First-principles data

At the PBEsol level, the band of the symmetric C-H stretch of CH3 bonded to Si (2 modes per cell) at the reacting site after the step O-H* + SiMe3(OMe) → O-SiMe2(OMe)* + CH4 on amorphous SiO2 with 4.1 OH per nm² (1.5 nm² cell) (remark: one small patch, and a learned potential made the glass; the product may have lower forms) shows a ⟨d⟩ of the stretching bonds of 1.103 Å.